* ScCu2Al in Fm-3m, (331) surface: PBEsol electron work function 3.64 eV
* SnSc3B in #221, (110) surface: r²SCAN electron work function 2.48 eV
* CoReSm in #74, (101) surface: r²SCAN electron work function 2.49 eV
* Sc3P2S in Immm, (001) surface: r²SCAN electron work function 3.36 eV
* Pt4Ba3As4 in #71, (015) surface: r²SCAN electron work function 3.64 eV
* Zn4Cu3Pd in #139, (112) surface: r²SCAN electron work function 4.53 eV
* Ti6ON in P-31c, (10-10) surface: r²SCAN electron work function 3.17 eV
* Sc4Hf2Tc3Al3 in P-3m1, (10-11) surface: r²SCAN electron work function 3.58 eV
* AuPd4La in #216, (100) surface: r²SCAN electron work function 4.54 eV
* Au4CaBa in #191, (0001) surface: r²SCAN electron work function 1.82 eV
* Ni3Si2 in #63, (130) surface, spin polarisation off: r²SCAN electron work function 4.84 eV
* ReTi2B2 in #127, (201) surface: r²SCAN electron work function 4.51 eV
* YC in #12, (111) surface: r2SCAN+rVV10 electron work function 2.90 eV
* BaGe2 in #164, (01-11) surface: r²SCAN electron work function 3.36 eV
* PtOsZr2Sb2 in #115, (001) surface: PBEsol electron work function 3.90 eV
* NiCoZr2GeSb in #11, (10-1) surface: r²SCAN electron work function 4.42 eV
* Be2Ni3Si in #164, (10-11) surface, spin polarisation off: r²SCAN electron work function 4.65 eV
* SnCu5Th in #62, (111) surface: r2SCAN+rVV10 electron work function 3.39 eV
* Al7Ba3Si16 in #218, (110) surface: r²SCAN electron work function 3.60 eV
* Pt2Tc in #164, (0001) surface: r2SCAN+rVV10 electron work function 5.05 eV
* tetragonal Mo2B in #140, (310) surface: r²SCAN electron work function 4.45 eV
* Ti2TlC in P63/mmc, (10-10) surface: r²SCAN electron work function 3.99 eV
* HfScC2 in #166, (10-14) surface: r²SCAN electron work function 4.38 eV
* Ir3In3Ge4 in Im-3m, (111) surface: r²SCAN electron work function 4.32 eV
* TiMoC2 in I41/amd, (001) surface: PBEsol electron work function 4.09 eV
* TaW in P4/nmm, (101) surface: r²SCAN electron work function 4.37 eV
* Sr2La in P4/nmm, (103) surface: r²SCAN electron work function 2.88 eV
* CoNiB in Fmmm, (011) surface: r²SCAN electron work function 4.66 eV
* TiPd2O6 in #136, (110) surface: r²SCAN electron work function 7.33 eV
* Pb3Ag in #123, (001) surface: r2SCAN+rVV10 electron work function 3.85 eV
* Mo2Hf2C3 in #12, (201) surface: r²SCAN electron work function 3.89 eV
* SnPdNa2 in #216, (100) surface: r²SCAN electron work function 2.92 eV